crystal & space group & system & theory & remark & WF [eV] \\
\hline
HfV2P & Cmcm & (100) surface, 8.3 Å film & r²SCAN+D3(BJ)-ATM & - & 3.55 \\
Pu2Ni2In & P4/mbm & (100) surface, 10.6 Å film & r²SCAN & not the ground state & 3.01 \\
intermetallic Y2ScRh3 & - & film with its surfaces parallel to the (010) planes, ~14 Å thick ({110} of the parent cubic lattice), outermost Rh replaced by Pt & HISS+SOC & - & 3.47 \\
yttrium hafnium zirconium nitride YHf2Zr3N6 & C2/m, monoclinic & (100) surface, film 20.6 angstroms in thickness & HSE & - & 2.09 \\
TiBi & P4/nmm & sheet, 1 layer & r²SCAN & doubtful & 4.34 \\
Hf2SeTe3 & Pm, monoclinic & 2D form, number of layers: 1 & vdW-DF3-opt2 & - & 4.96 \\
Sc8C2N3 & C2/m, monoclinic & (110) surface, film 11.0 angstroms in thickness & GGA-PBEsol & - & 3.05 \\
intermetallic Pd2Ni & Immm, orthorhombic & (010) surface, film 9.2 angstroms in thickness & HSE & - & 4.67 \\
intermetallic AlSn4 & - & film with its surfaces parallel to the (001) planes, thickness ≈ 13 Å, Pb substituted for the outermost Sn & GGA-PBEsol & - & 3.94 \\
intermetallic MgRh2 & - & film with its surfaces parallel to the (10-10) planes, thickness ≈ 13 Å, Al substituted for the outermost Mg & HSE12s & - & 4.53 \\
O'3-NiNaO2 & C2/m, monoclinic & (100) surface, film 10.0 angstroms in thickness & GGA-PBEsol & - & 5.18 \\
HgSnBi2 & R-3m & (11-20) surface, 4.4 Å film & GGA-PBEsol & doubtful & 4.52 \\
intermetallic YRh2Sn & I4/mmm, tetragonal & (100) surface, film 6.7 angstroms in thickness & GGA-PBEsol & - & 3.74 \\
intermetallic TiAu4 & I4/m, tetragonal & (101) surface, film 13.5 angstroms in thickness & SOGGA & - & 5.06 \\
intermetallic Ru3Pt2Ni & P3m1, trigonal & (11-20) surface, film 5.4 angstroms in thickness & HISS & - & 4.79 \\
titanium zinc silicide Ti2Zn5Si & Pbam, orthorhombic & (100) surface, film 13.7 angstroms in thickness & r²SCAN & - & 3.50 \\
PdAu2Cu2Zn2 & C2/m & (001) surface, 18.8 Å film & HSE & - & 4.43 \\
tantalum nitride Ta4N5 & I4/m, tetragonal & (100) surface, film 13.6 angstroms in thickness & GGA-PBEsol & - & 3.15 \\
TaHfCN & R-3m, rhombohedral & (11-20) surface, film 7.9 angstroms in thickness & r²SCAN+SOC & - & 3.60 \\
Ti4SnC2Se & P-6m2 & (11-20) surface, 8.0 Å film & GGA-PBEsol & - & 3.86 \\
LiScPdSn & F-43m & (110) surface, 6.8 Å film & HSE & doubtful & 2.87 \\
intermetallic TaRh2Al & - & film with its surfaces parallel to the (110) planes, thickness ≈ 10 Å, In substituted for the outermost Al & GGA-PBEsol & - & 4.59 \\
intermetallic NiZn13 & C2/m, monoclinic & (110) surface, film 12.0 angstroms in thickness & HISS & - & 4.55 \\
gold oxide Au3O4 & P21/c, monoclinic & (001) surface, film 8.1 angstroms in thickness & HSE & - & 7.06 \\